First-principles data

At the optPBE-vdW level, Au2ZnIn3 [Pn-3m] (on the lattice of Au2Al3Zn) (remark: doubtful) shows a density of states within about 0.4 eV of the Fermi level of 0.320 states/eV per atom. At the r2SCAN+D3(BJ) level, nitrogen (N) [P21] (external pressure of 4 GPa) shows a change in volume of -26.86 %. At the TPSS level, NbVN2 [Pmm2] (+0.5% uniaxial strain along [010]) shows a density of states within about 0.2 eV of the Fermi level of 0.125 states/eV per atom. At the PBEsol level, Ba2ZnO3 [P-3m1] shows a formation energy of -2.02 eV per atom. At the PBEsol level, InCo7 [Fm-3m] shows a lowest optical phonon at the zone centre (negative if imaginary) of 54.23 cm⁻¹. At the PBEsol level, CrAg2Se2F [Pmmn] (FM) shows a density of states within about 0.4 eV of the Fermi level of 0.144 states/eV per atom, a spin polarisation near the Fermi level of 83.86 % and a largest spin moment on one atom of 2.773 μB. According to PBEsol, Zn3Be2S3Te2 [R3m] ([0001]–[1-100] shear strain: +5.4%) has a hole mass (harmonic mean over directions) of 0.311 m_e, an energy relative to the unstrained cell of 5.104 meV/atom and a shear stress of 1.480 GPa. According to mBEEF, Pt3Rh3IrFe2 [Cm] (remark: not the ground state) has a net magnetic moment of 0.88 μB per atom. According to r2SCAN, ZrCuP2 [P4/nmm] (external pressure of 1.5 GPa) has a volume of 14.9 Å³ per atom. According to r2SCAN, Cu2Rh6Ca3Ba [R3m] has a density of states within about 0.4 eV of the Fermi level of 0.879 states/eV per atom. At the EAM (force field) level, Ta2MoCo6Al3 [P4/mmm] (remark: doubtful: it relaxed to a cell whose proportions differ from the given one's by over 8%) shows a shear modulus (Hill average) of 44.47 GPa, a Young's modulus (Hill average) of 119.9 GPa, an elastic constant C11 of 214.0 GPa, an elastic constant C12 of 58.91 GPa, an elastic constant C13 of 120.4 GPa and an elastic constant C33 of 154.2 GPa. According to PBEsol, BiMgRbCl6 [P312] (external pressure of 1.5 GPa) has an onset of strong absorption (10 per μm) of 4.083 eV, a reflectance at 589 nm of 11.71 %, a refractive index at 589 nm of 2.041, an extinction coefficient at 589 nm of 0.000, a refractive index at 193 nm of 1.241 and an extinction coefficient at 193 nm of 0.647. According to HSE06, α-boron [R-3m] ((11-20) in-plane biaxial strain of +2.4%, no out-of-plane cell relaxation) has a calculated band gap of 1.99 eV. Measurements on unstrained B (β-B, R-3m) find a band gap of 1.5 eV. At the mBJ level, yttrium orthovanadate (YVO4) [I41/amd] shows a hole mass (harmonic mean over directions) of 4.913 m_e. According to r2SCAN, Tl4SnSe8 [R3m] (-2.25% uniaxial strain along [0001]) has a lattice constant a of 8.213 Å, a lattice constant c of 19.45 Å, a density of 6.876 g/cm³, a mean distance to the nearest neighbour of 2.703 Å, a shortest distance from Se to its first shell of neighbours of 2.649 Å and a longest distance from Se to its first shell of neighbours of 2.930 Å. At the r2SCAN level, CuCoLu2O6 [R-3] (remark: doubtful) shows a mean electron effective mass of 7.60 electron masses. At the PBEsol level, Zn2Sc2SiGe [P-6m2] shows a density of 5.411 g/cm³, a mean distance to the nearest neighbour of 2.565 Å, a lattice constant a of 4.154 Å, a lattice constant c of 6.599 Å and a mean distance from the Sc site to its 12 nearest neighbours of 2.911 Å. According to AM05, copper germanide (Cu3Ge) [P63/mmc] (remark: doubtful: it includes the strain energy of another functional's geometry) has a formation energy of -0.05 eV per atom. According to PBEsol, HfCa2O4 [I4/mmm] (external pressure of 15 GPa) has a bulk modulus of 199 GPa. At the r2SCAN level, AsVO4 [I41/a] shows a hole mass (harmonic mean over directions) of 0.828 m_e and a median energy of the optical transitions of 4.361 eV. According to BEEF-vdW, In4BaGeSi2 [P4/mmm] (in the BaMg4GeSi2 lattice) has a density of states within about 0.2 eV of the Fermi level of 0.486 states/eV per atom. According to PET-OMAD-S (machine-learned potential), HgCdSSe [Ima2] (+2% (001) biaxial strain) has a volume of 26.9 Å³ per atom. According to PET-OMat-S (machine-learned potential), Re3Co [P63/mmc] has a volume of 13.8 Å³ per atom. According to r2SCAN, Co10WNb [P312] (external pressure of 4.5 GPa) has a change in volume of -1.917 %.